Simulation summary

According to LAK, Li2BrCl (space group Imma) (remark: doubtful: it includes the strain energy of another functional's geometry) has a total energy with respect to the P4/mmm-ordered phase of -2.310 meV/atom.
At the hybrid DFT (HSE06) level, CsPbBr2I (space group Imma, no. 74) (ordered C2/m structure) (remark: doubtful: it includes the strain energy of another functional's geometry) shows a total energy with respect to the P4/mmm-ordered phase of 1.680 meV/atom.
At the DFT-PBE level, calcium magnesium dioxide (space group R-3m, no. 166) shows a total energy with respect to the P4/mmm-ordered phase of -72.99 meV/atom.
At the BLYP level, TeSe (space group I4/mmm, no. 139) (remark: doubtful: it includes the strain energy of another functional's geometry) shows a total energy with respect to the P4/mmm-ordered phase of -13.55 meV/atom.
At the DFT-PBE level, Hf2RuNi (space group Immm, no. 71) (remark: doubtful) shows a total energy with respect to the P4/mmm-ordered phase of 16.52 meV/atom.
At the DFT (LDA) level, YScN2 (space group R-3m, no. 166) (remark: doubtful: it includes the strain energy of another functional's geometry) shows a total energy with respect to the P4/mmm-ordered phase of -37.76 meV/atom.
According to DFT (r2SCAN), CsSnI2Br (space group Imma, no. 74) (ordered Imma structure) (remark: doubtful: it includes the strain energy of another functional's geometry) has a total energy with respect to the P4/mmm-ordered phase of 3.541 meV/atom.
At the DFT-PBE level, ZrNbN2 (space group Fd-3m, no. 227) (remark: doubtful: it includes the strain energy of another functional's geometry) shows a total energy with respect to the P4/mmm-ordered phase of -23.34 meV/atom.
At the DFT-PBEsol level, Pb3CdTe4 (space group Imma, no. 74) shows a total energy with respect to the P4/mmm-ordered phase of -6.226 meV/atom.
According to DFT-PBE, Hf2TaNbC4 (space group I4/mmm, no. 139) (remark: doubtful) has a total energy with respect to the P4/mmm-ordered phase of 5.369 meV/atom.
At the DFT-PBEsol level, Nb2CN (space group Imma, no. 74) (remark: doubtful: it includes the strain energy of another functional's geometry) shows a total energy with respect to the P4/mmm-ordered phase of -16.24 meV/atom.